Simulation summary

Task: estimate the SevenNet-l3i5 (machine-learned potential) result for HfTi2Cr2N5 in R3m.
Answer: volume 9.7 Å³/atom

Task: estimate the GGA-PBEsol result for LiLu2NbO6 in P2_1/c.
Answer: lowest zone-centre optic mode frequency (negative when imaginary) 56.30 cm⁻¹, average high-frequency dielectric constant 4.782 and polarization-averaged long-wavelength refractive index 2.187

Task: estimate the HSE result for Sc2NiInO6 in R3.
Answer: maximum local spin moment 1.234 μ_B

Task: estimate the GGA-PBEsol result for TlLiHgTe2 in I-4m2.
Answer: ρ 7.775 g/cm3, average nearest-neighbour interatomic distance 3.009 angstrom, a-axis length 4.407 angstrom, unit-cell parameter c 14.67 angstrom and Tl-site bond length averaged over the 8 nearest neighbours 3.625 angstrom

Q: What does GGA-PBEsol give for LaAgSeSO8 in P3m1?
A: The volume is 15.6 Å³/atom.

Q: What does r²SCAN give for Mo2V2C3 in R3m?
A: The formation energy from the elements is -0.35 eV/atom.

Task: estimate the TPSS result for Mg5NiIn in P4/mmm.
Answer: calculated band gap 0.00 eV

Q: What does r²SCAN give for Ba4Au2BiP in Pmmm (+3.38% shear strain between [001] and [010])?
A: The E_strained − E_unstrained is 1.955 meV atom⁻¹ and the τ is 0.562 GPa.

Task: estimate the DD-PBE0 result for C5H12Cl2N4OZn in P-1 (P = 1.5 GPa).
Answer: calculated smallest valence-to-conduction band gap at the same k-point 7.490 eV

Q: What does GGA-PBEsol give for BaS in Pm-3m (at 3 GPa)?
A: The calculated band gap is 1.27 eV.
In experiments on BaS (rock salt, Fm-3m) at ambient pressure, the band gap is 3.78 eV (indirect).

Q: What does r2SCAN+rVV10 give for Ge3Se2S in Amm2 (-0.8% biaxial strain in the (001) plane)?
A: The longest center-to-vertex distance in the Se coordination polyhedron is 2.749 angstrom and the strain along the (001) plane normal is 0.453 %.

Task: estimate the GGA-PBEsol result for Pb4S3Te in C2/m (+0.75% uniaxial strain along [100]) (remark: doubtful).
Answer: directional harmonic mean hole mass ⟨1/mh*⟩⁻¹ 0.119 m_e